Simulation summary

When Li3TlPa2Se6 [C2/m] is calculated with r2SCAN+rVV10, the 4p orbital population per Se atom (occupied states) is 4.6 and the occupied Se 4p band centre relative to the VBM is -3.04 eV.